LAK on r2SCAN geometries gives an O atom (bonded to 2 In and 1 Zn; 3.06 Å from the defect) at interstitial H (charge -1; as H on metal; nearest metals Ga at 1.6 Å, In at 2.7 Å, Ga at 2.7 Å, Ga at 2.9 Å and Zn at 2.9 Å) in reduced-density amorphous InGaZnO4 (ρ = 5.24 g cm⁻³) (remark: such values missed their lab check; a learned potential made the glass; usually not the lowest form at this charge) a quadrupole coupling C_Q of ¹⁷O of 3.93 MHz.